First-principles data

GGA-PBEsol run on Re3Ir (space group I4/mmm), (100) surface, 5.8 Å film finished: DOS within ~0.2 eV of E_F = 1.315 states/eV per atom
GGA-PBEsol run on ordered Hf0.5Zr0.5C (space group P4/nmm) finished: DOS within ~0.2 eV of E_F = 0.144 states/eV per atom
GGA-PBEsol run on Zr2NC (space group R-3m), (11-20) surface, 6.5 Å film finished: DOS within ~0.2 eV of E_F = 0.503 states/eV per atom
GGA-PBE run on Bi2Te3-type In2Te3 (space group R-3m), 2D slab, 3 layers thick (remark: doubtful) finished: DOS within ~0.2 eV of E_F = 0.307 states/eV per atom
PW91 run on Al1 Cr1 Mo1 (space group I4mm) (remark: doubtful) finished: DOS within ~0.2 eV of E_F = 0.895 states/eV per atom, mean magnitude of the group velocity on the Fermi surface = 2.777 10⁵ m/s
r2SCAN+rVV10 run on Pb3 Si5(11-20) surface (space group R3m), film 10.7 angstroms in thickness finished: DOS within ~0.2 eV of E_F = 0.275 states/eV per atom
GGA-PBEsol run on Ge1 Sb2 Te4 (space group R-3m) (remark: doubtful) finished: DOS within ~0.2 eV of E_F = 0.320 states/eV per atom
GGA-PBE run on ZrTiN2 (space group R-3m) finished: DOS within ~0.2 eV of E_F = 0.407 states/eV per atom
PBE+D2 run on Ca1 Co1 Fe1 P2(100) surface (space group I-4m2), film 3.8 angstroms in thickness (remark: doubtful) finished: DOS within ~0.2 eV of E_F = 0.948 states/eV per atom
r2SCAN+rVV10 run on MoReS2Te2 (space group Cm) finished: DOS within ~0.2 eV of E_F = 0.415 states/eV per atom
r²SCAN run on Ge1 Pb2(100) surface (space group I-4m2), film 7.0 angstroms in thickness finished: DOS within ~0.2 eV of E_F = 0.241 states/eV per atom
r²SCAN run on C1 N1 Ta1 Ti1(11-20) surface (space group R3m), film 9.2 angstroms in thickness finished: DOS within ~0.2 eV of E_F = 0.320 states/eV per atom
GGA-PBE run on orthorhombic PtSi (space group Pnma) finished: DOS within ~0.2 eV of E_F = 0.247 states/eV per atom
GGA-PBEsol run on Mn(110) surface (space group Fm-3m), film 12.4 angstroms in thickness (remark: doubtful) finished: DOS within ~0.2 eV of E_F = 1.507 states/eV per atom
LDA run on C54-TiSi2(010) surface, film 4.1 angstroms in thickness finished: DOS within ~0.2 eV of E_F = 0.778 states/eV per atom
GGA-PBEsol run on C3 Ta2 Zr1(001) surface (space group I4/mmm), film 20.3 angstroms in thickness finished: DOS within ~0.2 eV of E_F = 0.342 states/eV per atom
GGA-PBEsol run on C1 Nb1, thin film exposing the (001) face, ~11 Å thick, outermost Nb replaced by Hf finished: DOS within ~0.2 eV of E_F = 0.312 states/eV per atom
LDA (VWN) run on Ag1 Ti2(110) surface (space group I4/mmm), film 8.1 angstroms in thickness finished: DOS within ~0.2 eV of E_F = 1.448 states/eV per atom
GGA-PBE run on Cu (space group Fm-3m), (001) surface, 3.6 Å film finished: DOS within ~0.2 eV of E_F = 0.343 states/eV per atom
GGA-PBE run on In4 Ni1(110) surface (space group Ccce), film 5.6 angstroms in thickness finished: DOS within ~0.2 eV of E_F = 0.674 states/eV per atom
GGA-PBEsol run on ordered Ta0.5Nb0.5C(110) surface (space group P4/mmm), film 6.6 angstroms in thickness (remark: doubtful) finished: DOS within ~0.2 eV of E_F = 0.417 states/eV per atom
GGA-PBEsol run on monoclinic CoGe(100) surface, film 5.7 angstroms in thickness finished: DOS within ~0.2 eV of E_F = 0.843 states/eV per atom
PBE+D3 run on Cu1 I2 O2 Sr2 (space group I4/mmm) finished: DOS within ~0.2 eV of E_F = 0.145 states/eV per atom
LDA run on C1 Si6 Sn1(11-20) surface (space group R3m), film 11.2 angstroms in thickness finished: DOS within ~0.2 eV of E_F = 0.252 states/eV per atom
GGA-PBE run on ordered Zr0.5Ti0.5Si(010) surface (space group Pmc2_1), film 10.3 angstroms in thickness finished: DOS within ~0.2 eV of E_F = 0.693 states/eV per atom
GGA-PBE run on Co2 Cu1(100) surface (space group I4/mmm), film 3.8 angstroms in thickness finished: DOS within ~0.2 eV of E_F = 1.182 states/eV per atom, spin polarization P close to the Fermi level = -72.11 %, maximum site-projected spin moment = 1.907 Bohr magnetons
PW91 run on ordered Hf0.5Ti0.5Si2(110) surface (space group F222), film 8.5 angstroms in thickness finished: DOS within ~0.2 eV of E_F = 0.614 states/eV per atom
PBEsol+D3(BJ) run on B20 AuBe(001) surface, film 7.0 angstroms in thickness finished: DOS within ~0.2 eV of E_F = 0.257 states/eV per atom
GGA-PBE run on rock-salt NiO(001) surface, film 10.2 angstroms in thickness (remark: not the ground state; doubtful) finished: DOS within ~0.2 eV of E_F = 0.743 states/eV per atom, spin polarization P close to the Fermi level = -20.12 %, maximum site-projected spin moment = 1.148 Bohr magnetons
PW91 run on Ag1 Au1(11-20) surface (space group R-3m), film 8.8 angstroms in thickness (remark: doubtful) finished: DOS within ~0.2 eV of E_F = 0.247 states/eV per atom
GGA-PBEsol run on Pd1 Se1 (space group P6_3/mmc) finished: DOS within ~0.2 eV of E_F = 0.466 states/eV per atom
LDA run on ordered W0.4Mo0.6 (space group C2/m) finished: DOS within ~0.2 eV of E_F = 0.588 states/eV per atom